Simulation summary

## tetragonal Ru$_2$Al$_3$ (space group I4/mmm), off-stoichiometric, +0.2 at.% Ru
RPBE + dilute-defect thermodynamics results
remark: the same calculation in r2SCAN missed its lab check on diffusion in compounds; a lower path may exist; uses lower magnetic states in which it wasn't relaxed
effective activation energy for Ru interstitial-mediated diffusion in the basal plane at 300 °C (formation + migration): 4.93 eV